DFT results

1. ordered Na0.5Li0.5AgI2 [P2/m]: HSE06 calculated band gap 1.91 eV
2. B2Cr2Si [P63/mmc]: r²SCAN shear modulus 156 GPa, Young's modulus 369 GPa
3. MnO8Pd3 [R-3m]: r²SCAN density 5.57 g/cm³, energy above competing phases 45 meV/atom, cohesive energy 3.98 eV/atom
4. Mn4NiSb5 [P-6m2]: r²SCAN density 7.12 g/cm³, energy above competing phases 25 meV/atom, cohesive energy 3.26 eV/atom, states at Fermi level 0.43 per eV per atom
5. Li2NbO6Os [R3]: HSE06 largest atomic moment 1.34 μB, magnetisation 0.00 T, lead of parallel spins over the best other order -58 meV per magnetic atom
6. infinite-layer CaCuO2: r²SCAN calculated least direct gap 1.03 eV
7. Cl2Cr2O [Fddd]: r²SCAN+U calculated least direct gap 2.53 eV
8. F6ThTl2 [Pccm]: HSE06 calculated band gap 4.80 eV
9. Li2PtGa [F-43m]: r²SCAN calculated band gap 0.00 eV
10. Co7O8Zn [P3m1]: r²SCAN+U density 5.26 g/cm³, energy above competing phases 6 meV/atom
11. CsNaRbSb [P-3m1]: HSEsol calculated band gap 0.96 eV
12. YIrSn [Pnma]: r²SCAN volume 21.2 Å³ per atom
13. AuCsMgS2 [Cmme]: r²SCAN calculated band gap 2.55 eV
14. Lu2O2IF [P4/nmm]: HSEsol volume 17.5 Å³ per atom
15. AuNaO2 [C2/m]: r²SCAN+rVV10 volume 13.0 Å³ per atom
16. NaO5PTi [Cc]: r²SCAN density 3.35 g/cm³, energy above competing phases -16 meV/atom, cohesive energy 5.73 eV/atom